Simulation summary

Q: What does PBEsol+SOC give for tetragonal TaV5Rh2 (space group #115) ((001)-plane biaxial strain: -2%)?
A: The computed band gap is 0.00 eV.

Task: estimate the r²SCAN+rVV10 result for monoclinic In3S4 (space group #12) (using the Bi3S4 cell parameters).
Answer: avg. NN distance rNN 2.674 Å and In-site bond length averaged over the 6 nearest neighbours 2.819 Å

Q: What does r²SCAN+D3(BJ) give for C20H16Cl4Cu4As4 (space group P-1)?
A: The volume per atom is 12.7 Å3/atom.

Task: estimate the HLE17 result for trigonal Cd3BeSSe3 (space group #156).
Answer: me* 0.19 m_0

Task: estimate the PBEsol result for tetragonal Ir2Ni2GeSi (space group #99).
Answer: lowest Γ-point phonon frequency excluding acoustic modes (imaginary reported as negative) 75.77 cm^-1

Q: What does OFR2 give for orthorhombic V2CrSi6 (space group #21) (+3% biaxial strain in (100), no Poisson relaxation)?
A: The DOS within ~0.2 eV of EF is 0.622 states/eV per atom.

Q: What does HSE06 give for monoclinic Cd5HgS3Te3 (space group #8)?
A: The lattice parameter along the a axis is 16.30 Å, the length of lattice vector b is 4.413 Å, the lattice constant c is 10.47 Å, the D_calc is 5.684 g/cm^3, the avg. NN distance rNN is 2.631 Å and the β (conventional cell) is 105.6 deg.

Task: estimate the LDA result for hexagonal ZrTe (zirconium monotelluride) (space group #194) (using the TiTe cell parameters).
Answer: DOS within ~0.2 eV of EF 0.372 states/eV per atom and ⟨vF⟩ 3.501 10⁵ m/s

Q: What does GLLB-SC give for anti-Ruddlesden–Popper Ca4As2O?
A: The me* is 0.33 m_0.

Task: estimate the rev-vdW-DF2 result for triclinic ScICl (space group #1) (Cm configuration).
Answer: DOS within ~0.4 eV of EF 0.683 states/eV per atom and ΔE vs. C2/m order 3.246 meV atom⁻¹

Task: estimate the PET-MAD-S 1.6+D3(BJ) (machine-learned potential) result for trigonal PoBiBr (space group #156).
Answer: G_Hill 11.89 GPa, aggregate Young's modulus Y (VRH) 30.78 GPa, c11 48.35 GPa, c12 15.86 GPa, c13 17.84 GPa and c33 30.18 GPa

Q: What does r2SCAN give for orthorhombic La2Fe2CoPtB4 (space group #21) (ε_[001] = +1.5%, uniaxial)?
A: The DOS within ~0.2 eV of EF is 0.443 states/eV per atom, the strain energy is 2.779 meV atom⁻¹ and the stress along the uniaxial loading direction (positive for tension) is 4.272 GPa.